Calculated properties

r2SCAN meta-GGA predicts that PbGeB₂O₆ (#148) has an ε(0) of 16.
r2SCAN meta-GGA gives SrRa₂TeO₆ (#225) an ε(0) of 17.
r2SCAN meta-GGA gives InO₂H (#31) an ε(0) of 10.